Calculated properties

Rb₂Sr₂IrO₆ (C2/m) | r²SCAN | EFG tensor eigenvalue Vzz for Ir: 1.17 ×10²¹ V/m² | Ir-site field-gradient asymmetry parameter: 0.20 | Ir quadrupolar coupling constant CQ (absolute value): 23.1 MHz | highest-frequency Ir NQR line: 11.6 MHz
Sc₅Ni₂PtIn₂ (P4/mbm) | r²SCAN | EFG tensor eigenvalue Vzz for Pt: 9.14 ×10²¹ V/m² | Pt-site field-gradient asymmetry parameter: 0.00
Eu₅Zr₃S₁₂ (P6̄2m) | r²SCAN | EFG tensor eigenvalue Vzz for Zr: 3.70 ×10²¹ V/m² | Zr-site field-gradient asymmetry parameter: 0.86 | Zr quadrupolar coupling constant CQ (absolute value): 15.8 MHz | highest-frequency Zr NQR line: 4.27 MHz
ordered Ti₂Hg₀.₅Cd₀.₅N (P6̄m2) | r²SCAN | EFG tensor eigenvalue Vzz for Hg: -50.1 ×10²¹ V/m² | Hg-site field-gradient asymmetry parameter: 0.00 | Hg quadrupolar coupling constant CQ (absolute value): 469 MHz | highest-frequency Hg NQR line: 234 MHz
Ti8IrSn2 (Immm) | r²SCAN | EFG tensor eigenvalue Vzz for Ir: 26.3 ×10²¹ V/m² | Ir-site field-gradient asymmetry parameter: 0.11 | Ir quadrupolar coupling constant CQ (absolute value): 519 MHz | highest-frequency Ir NQR line: 260 MHz
TiNi2Ir (P4/mmm) | r²SCAN | EFG tensor eigenvalue Vzz for Ir: -15.1 ×10²¹ V/m² | Ir-site field-gradient asymmetry parameter: 0.00 | Ir quadrupolar coupling constant CQ (absolute value): 298 MHz | highest-frequency Ir NQR line: 149 MHz
CsBiHgTe₃ (Cmcm) | r2SCAN+rVV10 | EFG tensor eigenvalue Vzz for Hg: -12.5 ×10²¹ V/m² | Hg-site field-gradient asymmetry parameter: 0.66 | Hg quadrupolar coupling constant CQ (absolute value): 117 MHz | highest-frequency Hg NQR line: 62.8 MHz
LaZr₂Pt₂ (I4/mmm) | r²SCAN | EFG tensor eigenvalue Vzz for Pt: -17.0 ×10²¹ V/m² | Pt-site field-gradient asymmetry parameter: 0.00
Pt₂Cu₂Au (Cmmm) | r²SCAN | EFG tensor eigenvalue Vzz for Au: 8.48 ×10²¹ V/m² | Au-site field-gradient asymmetry parameter: 0.34 | Au quadrupolar coupling constant CQ (absolute value): 112 MHz | highest-frequency Au NQR line: 57.1 MHz
CaMg₂Au₂ (I4/mmm) | r²SCAN | EFG tensor eigenvalue Vzz for Au: -19.9 ×10²¹ V/m²
Hf₃PdPt₂In₂Al (Amm2) | r²SCAN | EFG tensor eigenvalue Vzz for Pt: 21.4 ×10²¹ V/m² | Pt-site field-gradient asymmetry parameter: 0.48
Ca₅ZnGa₂ (I4/mcm) | r²SCAN | EFG tensor eigenvalue Vzz for Zn: 0.07 ×10²¹ V/m² | Zn-site field-gradient asymmetry parameter: 0.00 | Zn quadrupolar coupling constant CQ (absolute value): 0.219 MHz | highest-frequency Zn NQR line: 0.066 MHz | Ga-site field-gradient asymmetry parameter: 0.26
CaIrIn6 (P4/mmm) | r²SCAN | EFG tensor eigenvalue Vzz for Ir: -1.54 ×10²¹ V/m² | Ir-site field-gradient asymmetry parameter: 0.00
Sc3Mg2Pt3 (P63/mcm) | r²SCAN | EFG tensor eigenvalue Vzz for Pt: 3.53 ×10²¹ V/m² | Pt-site field-gradient asymmetry parameter: 0.11
Sr₅Rh₂Sb (I4/mcm) | r²SCAN | EFG tensor eigenvalue Vzz for Rh: -2.64 ×10²¹ V/m² | Rh-site field-gradient asymmetry parameter: 0.18 | EFG tensor eigenvalue Vzz for Sb: 2.39 ×10²¹ V/m² | Sb-site field-gradient asymmetry parameter: 0.00 | Sb quadrupolar coupling constant CQ (absolute value): 31.3 MHz | highest-frequency Sb NQR line: 9.40 MHz
HgGeS (P3m1) | r2SCAN+rVV10 | EFG tensor eigenvalue Vzz for Hg: 2.05 ×10²¹ V/m² | Hg-site field-gradient asymmetry parameter: 0.00 | Hg quadrupolar coupling constant CQ (absolute value): 19.2 MHz | highest-frequency Hg NQR line: 9.60 MHz